According to HSE06, the B–Li complex (B_{Mg}–Li_{Mg}) in magnesium oxide (MgO) in Fm-3m (charge -1, spin 1/2, about Cs symmetry, nucleus: O with 1 B at 1.58 Å and 5 Mg at 2.08 to 2.36 Å, 1.58 Å from the atom with the most spin) has a PAW-sphere p spin population of the atom of 0.018 electrons.